First-principles data

one Pt atom adsorbed on clean p(2×2)-reconstructed Ge(100) with asymmetric dimers by r²SCAN+rVV10 (remark: this method missed its lab check on barriers; a lower site may have been missed; the adatom is metastable, as it's lower once it enters or rearranges the surface; it may sink or react before it hops) → surface migration energy by the hopping mechanism, easiest direction 0.476 eV, ΔE_hop, second easiest direction 0.665 eV
YAG (Y3Al5O12), Sc dopant on an Y site by r²SCAN with HSE06 band edges + a polaron self-interaction correction (remark: such peaks were too low in GaN) → emission peak energy for radiative electron capture in charge state +1 3.82 eV
sinoite (Si2ON2), Mo dopant on a Si site by r²SCAN with HSE06 band edges (remark: less sure for a partly filled d or f shell; an unsure finite-size correction; a charge may not be stable; the host's gap may be too narrow) → charge-state transition level (4-/3-) referenced to the VBM 5.82 eV, charge-state transition level (4-/3-) under the CBM 0.79 eV
atomic F on a single PtS2 sheet (1T polytype, isolated adatom) by r²SCAN+rVV10 (remark: not checked against measurements) → ΔE_ads from the free atom (negative = exothermic) -1.781 eV
AlN, Ge dopant on an Al site complexed with a Si dopant on an Al site, charge +1, spin 1/2, about Cs symmetry, nucleus: N with 1 Si at 1.72 Å, 2 Al at 1.89 Å and 1 Ge at 2.24 Å, 2.24 Å from the atom with the most spin by DD-PBE0 on HSE06 geometries (remark: this charge is never the stable one) → isotropic hyperfine parameter A_iso of ¹⁴N 97.4 MHz, axial part b of the ¹⁴N hyperfine interaction (A∥ = a_iso + 2b) 10.3 MHz, e²Qq/h (¹⁴N) -0.79 MHz, local spin population from Voronoi analysis 0.228 electrons
SiH2Cl2 adsorbed on bare TaC(100), coverage 0.78 per nm², intact by vdW-DF2 (remark: the same calculation in r2SCAN+rVV10 missed its lab check; at best metastable, as a reacted form is lower in r2SCAN+rVV10) → ΔE_ads (negative means binding) -1.11 eV
the reactant complex of the gas-phase ligand exchange MoI4 + SiCl4 → MoClI3 + SiCl3I, triplet by PBE0-D3(BJ)//ωB97X-D3(BJ) (remark: not checked against measurements) → H_rel (298 K, separated reactants as zero) -14.5 kJ/mol
gaseous Ta(CH2Ph)Cl4, name: (benzyl)tetrachlorotantalum by binary-encounter-Bethe (BEB) theory on G0W0 levels//ωB97X-D3(BJ) (remark: not checked against measurements) → k_ion (Maxwellian electrons, k_BT = 2 eV) 9.1e-16 m³/s, k_ion (Maxwellian electrons, k_BT = 3 eV) 7.6e-15 m³/s, k_ion (Maxwellian electrons, k_BT = 5 eV) 5e-14 m³/s, k_ion (Maxwellian electrons, k_BT = 10 eV) 2.5e-13 m³/s
cubic MgO (space group Fm-3m), Mg knock-on, bonded to 6 O, 184-atom cell at 0 K, kicked along [-1 -0.88 -0.23], 42° from pointing at a bonded neighbour, on a line that passes 0.6 Å from the Mg atom 2.9 Å ahead by RPBE molecular dynamics (remark: the same calculation in r2SCAN missed its lab check in oxides) → threshold displacement energy for any permanent damage 44.8 eV
reaction Ru(EtCp)(dmpd)(g) + 29/2 O2(g) → Ru(s) + 14 CO2(g) + 9 H2(g) + H2O(g), dmpd: 2,4-dimethylpentadienyl by r²SCAN+rVV10//rev-vdW-DF2 (remark: this method missed its lab check, putting depositions too far uphill) → ΔE_elec of reaction -55.28 eV, reaction free energy at 200 °C with each gas at 1 bar -61.18 eV, reaction free energy at 300 °C with each gas at 1 bar -62.15 eV, reaction free energy at 400 °C with each gas at 1 bar -63.14 eV
interstitial H in amorphous In-Sn-Zn-O with an In:Sn:Zn atomic ratio of 3:1:2, 145-atom sample no. 6, Fermi level at the conduction band minimum, against ½H2 by DFT-r2SCAN (remark: a learned potential made the glass; the activation energy is too high, to judge by measurements on In-Ga-Zn oxides) → ΔE_f(min) + ΔE_m(long-range) for charge state +1 -0.20 eV
the reaction CF2CCHC(CF2)O* → CFCCHC(CF2)O* + F* on Al/Cu-terminated θ-CuAl2(101) by RPBE//rev-vdW-DF2 → activation barrier relative to the adsorbed reactant 0.66 eV
hydroxylated (101) face of α-cristobalite SiO2 with 4.9 OH nm⁻² present as single silanols, band of the antisymmetric deformation of CH3 bonded to C (2 modes per cell) at the reacting site after the step Hf-O-H* + ZnEt2 → Hf-O-ZnEt* + C2H6 (earlier: HfCl4 binds at O-H and loses Cl as HCl, then H2O replaces the grafted group's Cl with OH, releasing HCl (three times)), 1.6 nm² cell by rev-vdW-DF2 (remark: such values missed their lab check in r2SCAN+rVV10; the product may have lower forms) → ω_harm (intensity-weighted mean) 1444 cm^-1
zinc-blende GaAs (space group F-43m), Ir on Ga's site, net spin 1 μB at charge +1 and 2 μB at charge 0 by DFT-r2SCAN (remark: the spin is unsure; such values missed their lab check) → full width at half maximum of the emission band at 0 K for electron capture at charge +1 0.10 eV, full width at half maximum of the emission band at 0 K for hole capture at charge 0 0.10 eV
GaN, Be dopant on a Ga site complexed with an In dopant on a Ga site, charge -1, atom: In with 4 N at 2.09 to 2.13 Å, part of the defect by PBEsol ΔSCF on r²SCAN geometries (remark: such values missed their lab check, which had only other elements) → In 3d binding energy minus that of indium substituting for gallium in charge state 0 -0.43 eV
a-In–Ga–Zn–O with cation ratio In:Ga:Zn = 2:3:1, O atom (of a hydroxyl; neighbours Ga at 1.97 Å (which has 5 O), Ga at 1.97 Å (5 O); H at 0.974 Å; 0.97 Å from the defect) at interstitial H (charge +1; as a hydroxyl; nearest metals Ga at 2.4 Å, Ga at 2.5 Å, Ga at 2.9 Å, Ga at 2.9 Å and In at 3.4 Å) by LAK with a full core hole on r²SCAN geometries (remark: such values missed their lab check; a learned potential made the glass) → O K-edge NEXAFS onset shift referenced to the same atom without the defect 1.80 eV, shift in the center of gravity of the O K-edge absorption relative to the same atom without the defect 0.81 eV
hafnon (HfSiO4), B dopant on a Si site complexed with a Si-on-Hf antisite, in its lowest form at each charge by DFT-HSE06 (remark: the supercell may bias an open shell's anisotropy; not checked against measurements) → Fermi level above E_V at which the stable charge state changes between -1 and -2, for a hydrostatic volume change of -1.5% 6.042 eV, Fermi level above E_V at which the stable charge state changes between -1 and -2, for a hydrostatic volume change of +1.5% 5.533 eV, ε(-1/-2) − E_VBM at -2% biaxial (001) strain 6.502 eV, ε(-1/-2) − E_VBM at +2% biaxial (001) strain 5.128 eV, (-1/-2) charge transition level above the VBM at -1% strain under uniaxial stress along [100], most favorable defect orientation 5.952 eV, (-1/-2) charge transition level above the VBM at +1% strain under uniaxial stress along [100], most favorable defect orientation 5.650 eV
CH3CH2CH2C* dissociation to CH3CH2CHC* and H* on C54-phase TiSi2(131) with mixed Si/Ti termination (indexed with a < b < c) by harmonic transition-state theory on rev-vdW-DF2 (remark: this method missed its lab check on barriers) → decadic logarithm of the forward rate coefficient in s⁻¹ at 200 °C 7.8, decadic logarithm of the forward rate coefficient in s⁻¹ at 300 °C 8.9, decadic logarithm of the forward rate coefficient in s⁻¹ at 400 °C 9.6, log10(k_rev/s⁻¹) at 300 °C, per site at unit coverages 8.9
interstitial Zn near the interface of amorphous SiO2 on amorphous InGaZnO4 (model 2), 0.7 Å into the amorphous SiO2 from interface 1, bonded to 4 O at charge +2, bonded to 4 O at charge 0, Fermi level at the VBM of amorphous InGaZnO4, against hcp Zn by DFT-r2SCAN (remark: one site in one model; not checked against measurements) → formation energy (q = +1) -1.46 eV
bare ZnO(10-10) in the wurtzite structure, ordered monolayer of the thiol C11H25NS (R-SH → RS* + H*, R = 11-aminoundecyl, H* on a surface anion) by optB88-vdW on rev-vdW-DF2 geometries (remark: not checked against measurements; a small difference, which magnifies errors) → reaction energy per additional molecule as coverage goes from 2.98 to 3.98 nm⁻² (negative if favourable) -2.9 eV, reaction energy per additional molecule as coverage goes from 3.98 to 4.47 nm⁻² (negative if favourable) -3.0 eV
trivalent silicon defect (neighbors: 2 Ge + 1 O) near the interface of Si-lattice-matched strained Si0.75Ge0.25(001) with a HfO2-on-SiO2 dielectric, 0.4 Å into the Si0.75Ge0.25 from interface 4, the lower (001) face of Si0.75Ge0.25 against SiO2, total charge 0, reaction: Si-H + HCl → Si-Cl + H2 by RPBE (remark: one path at one site in one model; not checked against measurements) → total-energy change from separated reactants to separated products -0.50 eV
tetragonal ZrSiO4 (space group I4_1/amd), migration of the Mn interstitial, path: the lowest for long-range travel along one line, charge +3 by DFT-PBEsol (remark: the supercell may bias an open shell's anisotropy; not checked against measurements) → biaxial strain sensitivity of the activation energy for migration, (001) plane, tension positive -39 meV/%, change in migration barrier per unit tensile strain, uniaxial stress along [100] -18 meV/%
cubic Ga3AlP4 (space group P-43m), Te dopant on a P site, an ordered alloy by HSE06 + a hydrogenic model with r²SCAN's band mass (remark: this method missed its lab check) → charge-state transition level (0/1+) referenced to the VBM 2.25 eV, charge-state transition level (0/1+) under the CBM 0.04 eV
[Ta(C5H9NO2)(OH)5] in water, octahedral, singlet, ligand bound by 1 carboxyl O, protonated at amine N; ligand, in any protonation state: L-prolinate by B3LYP-D4/C-PCM with 12 explicit outer waters → avg. d(Ta–O_carboxyl) 2.161 Å, average tantalum–hydroxide bond distance 1.980 Å, number of hydrogen bonds accepted from the solute by outer-shell water molecules 6, number of HOH···solute hydrogen bonds from the outer waters 6
amorphous indium zinc oxide with an atomic In:Zn ratio of 1:3, O atom (bonded to 4 Zn; to 5 Zn without the defect; 2.29 Å from the defect) at an O vacancy (charge +2; the missing O was bonded to 4 Zn; nearest metals Zn at 1.8 Å, Zn at 1.9 Å, Zn at 2.0 Å, Zn at 2.1 Å and Zn at 3.0 Å) by LAK on r²SCAN geometries (remark: such values missed their lab check; a learned potential made the glass) → C_Q (e²qQ/h) of ¹⁷O -2.66 MHz
polar Pca2_1 ZrO2(001) slab between the (110) faces of two tungsten electrodes shorted together, 8 cation planes thick, bcc W strained to fit the film, abrupt single-domain model, polarization counted from cubic fluorite, with 1/2 O removed for each outermost cation at its top interface, polarized away from the top interface by r²SCAN+rVV10 (remark: the same calculation in HSE06 missed its lab check) → electron barrier height for polarization directed away from the interface 1.38 eV, electron Schottky barrier height with polarization pointing toward the interface 1.90 eV, p-type SBH (polarization away from the interface) 3.03 eV, E_F − E_V at the interface that the polarisation points towards 2.52 eV
hexagonal Ti5Si3 (space group P6_3/mcm), Os dopant on a Si site, rich limits set by the pure elements or spontaneous vacancies, ignoring other compounds by PBEsol on r²SCAN geometries (remark: not checked against measurements) → solution energy of Os under Ti-rich conditions, relative to bulk Os -0.21 eV, solution energy of Os under Si-rich conditions, relative to bulk Os 2.03 eV
gaseous CoH(iPr-amd)⁺, quintet, cation of: (N,N'-diisopropylacetamidinato)hydridocobalt by ωB97M-V//ωB97X-D3(BJ) (remark: the triplet is spin-contaminated, so the true gap may differ much; a ground state's spin is unsure) → E(triplet) − E(quintet) 0.10 eV
AlP (F-43m) at a substitutional Cd doping level of 7.6×10²⁰ cm⁻³ (Al-site dopant fraction x = 3.12%), periodic array of neutral dopants, at the undoped r2SCAN lattice, no spin-orbit coupling by DFT-r2SCAN (remark: the same calculation in HSE06 missed its lab check; the mass is rough, as the band is strongly mixed) → m*_opt (holes) 0.683 m_e, ħω_p 1.24 eV
β-Si3N4 (space group P63/m), C on Si's site next to C on Si's site, in its lowest form at each charge by DD-r²SCAN (remark: not checked against measurements) → lowest principal value of the defect elastic dipole, q = -2, Fermi energy at the valence-band maximum (expansion positive) -27.5 eV, intermediate principal double-force moment of the defect (elastic dipole, positive = expansive), charge -2, Fermi level at the top of the valence band -9.7 eV, P_1 in the -2 charge state for E_F = E_v (elastic dipole principal values ordered P_1 ≥ P_2 ≥ P_3, positive for dilatation of the crystal) 0.4 eV
CH2NCH2 adsorbed on Si-terminated NiSi2(111) precovered with 7.8 O per nm², 1.15 nm² cell by rev-vdW-DF2 (remark: the surface itself rearranges; the layer rearranges into a lower form than its reference; an adsorbed state may be short-lived; the layer has a lower arrangement that the search missed; the search may have missed a lower arrangement of the layer; may include a further rebuilding of the surface) → net Bader charge of the adsorbate -1.58 e, work function change upon adsorption, ΔΦ -0.41 eV, highest harmonic wavenumber of the adsorbate 3034 cm^-1
reaction of Ta(NH2)I4 with NH3 to form Ta(NH2)2I3 and HI in the gas phase by transition-state theory with Eckart tunneling on PW6B95-D3(BJ)//ωB97X-D3(BJ) (remark: the same calculation in ωB97M-V missed its lab check on rates) → log10 of the high-pressure-limit rate constant (cm³ molecule⁻¹ s⁻¹) at 100 °C -18.1, log10 of the high-pressure-limit rate constant (cm³ molecule⁻¹ s⁻¹) at 200 °C -17.1, log10 of the high-pressure-limit rate constant (cm³ molecule⁻¹ s⁻¹) at 300 °C -16.4, log10 of the high-pressure-limit rate constant (cm³ molecule⁻¹ s⁻¹) at 400 °C -15.9